DFT results

A (001) slab of CoPd₂ [#139] (22.2 Å thick) was studied in r2SCAN, where its calculated Eg equals 0.00 eV.